{"formula": "Tl3PuSb2S6", "sg": "P-1", "xc": "r2SCAN+rVV10", "nearest neighbours (Sb–S) [Å]": 2.53, "nearest neighbours (Pu–S) [Å]": 2.78, "nearest neighbours (Tl–S) [Å]": 3.09}